DFT results

compound & symmetry & system & functional & remark & result \\
\hline
SrAu2AgZn2 & P-3m1 & (11-20) surface, 6.7 Å film & r²SCAN & doubtful & density of states N(E) averaged over approximately EF ± 0.2 eV 0.254 states/eV per atom \\
Hf5Si3Zr & Amm2 & - & PET-MAD-S 1.6 (machine-learned potential) & - & GH 73.89 GPa; Young's modulus E in the Hill approximation 185.4 GPa; highest zone-center phonon frequency of the computed cell 424.2 cm^-1; energy of mixing ΔE_mix (reference states: Hf2Si and Zr2Si, both in space group P-62m) -14.49 meV per atom; isotropic Poisson ratio (VRH) 0.255; isotropic aggregate VP 4.650 km/s \\
NpTe & Fm-3m & - & PET-OMat-S (machine-learned potential) & - & E_f -0.58 eV atom⁻¹ \\
CuRb5Sb2 & R-3m & Rb-site Ba (BaRb) (next to 8 Rb and 6 Sb), 1 of 20 replaced & r²SCAN & - & calculated widest band gap in the vicinity of the Fermi level 1.003 eV; calculated HOMO-LUMO gap 0.000 eV \\
2H-NbSe2 & P63/mmc & Ca substituting for Nb, 1 in 8 & GFN1-xTB (tight binding) & doubtful: the cells may differ in a second way, such as a distortion that only some of them made, so their differences needn't come from the stated change & density of states N(E) averaged over approximately EF ± 0.4 eV 1.019 states/eV per atom \\
TlGaSe2 & I4/mcm & (100) surface, 4.0 Å film & LDA & - & ionization potential 5.82 eV \\
AgAl9CuTi & P4mm & - & HSE & - & density of states N(E) averaged over approximately EF ± 0.4 eV 0.328 states/eV per atom \\
Co4HfY & F-43m & - & MS0 & - & density of states N(E) averaged over approximately EF ± 0.4 eV 0.582 states/eV per atom; spin polarisation in the vicinity of the Fermi level 8.44 %; largest on-site spin moment 1.055 Bohr magnetons \\
Fe2MnNi3 & C2/m & (100) facet, slab thickness = 14.9 Å & SOGGA & - & net magnetic moment μ 1.80 μ_B/atom \\
AsCo6MgP3 & P-6m2 & Co-site Fe (FeCo) (4-fold site), 1 of 18 replaced & r²SCAN & doubtful: the cells may be in different spin or electronic states, so their differences needn't come from the stated change & unit-cell parameter a 6.613 Å; c-axis length 3.371 Å; doped-site bond distance d_avg, averaged over the 4 nearest neighbours 2.241 Å; relative change in volume per atom 0.612 % \\
YTi2Rh3 & P4/mmm & (101) surface, 8.8 Å film & GGA-PBEsol & - & work function φ 3.72 eV \\
CdSeSnTe & R3m & 2D slab, 4-layer & rev-vdW-DF2 & doubtful & work function φ 4.71 eV \\
Sc6TeO12 & R-3 & - & r²SCAN & - & E_f -3.34 eV atom⁻¹ \\
Zr2VSi2 & P4/mbm & (100) surface, 6.6 Å film & GGA-PBEsol & - & net magnetic moment μ 0.48 μ_B/atom \\
CuPt2 & I4/mmm & (001) facet, slab thickness = 5.6 Å & r²SCAN & - & average nearest-neighbour interatomic distance 2.624 Å; slab thickness between the outermost nuclei 3.537 Å; shortest interatomic contact 2.624 Å \\
Al2As2Ga5Sb5 & P1 & neutral As on the Sb site (AsSb) (site 2 of 5), 28-site supercell & r²SCAN & - & avg. 1NN radial relaxation around the defect (+ outward, − inward) -0.140 Å; displacement d_max of the most displaced host atom 0.171 Å \\
NbTi2C3 & P-3m1 & (11-20) surface, 9.2 Å film & HSE & - & work function φ 3.84 eV \\
Au4Cu3In & C2/m & neutral Cu vacancy (VCu) (next to 8 Au and 4 Cu), 32-site supercell & r²SCAN & - & avg. 1NN radial relaxation around the defect (+ outward, − inward) -0.040 Å; displacement d_max of the most displaced host atom 0.126 Å \\
Al3Co2Hf3Rh & P-62m & - & r²SCAN & - & unit-cell parameter a 6.965 Å; c-axis length 3.374 Å; crystal density 9.807 g/cm3; average nearest-neighbour interatomic distance 2.584 Å; shortest interatomic contact 2.493 Å \\
Al3IrMo3Pt & R3 & neutral Ir vacancy (VIr), 32-site supercell & GGA-PBEsol & - & density of states N(E) averaged over approximately EF ± 0.4 eV 0.763 states/eV per atom \\
Pt8Si & I4/mmm & - & r²SCAN & - & E_f -0.15 eV atom⁻¹ \\
Pb3SSeTe & C2/c & - & r²SCAN & - & energy of mixing ΔE_mix (reference states: Pb3S2Te and Pb3Se2Te, both in space group Immm) 2.294 meV per atom \\
Ag6SiGeTe8 & Pm & - & SG4 & doubtful: it includes the strain energy of another functional's geometry & energy of mixing ΔE_mix (reference states: Ag3SiTe4 and Ag3GeTe4, both in space group Pmn21) 0.197 meV per atom \\
HfTaNb4N6 & P-6m2 & - & r²SCAN & - & E_f -1.38 eV atom⁻¹ \\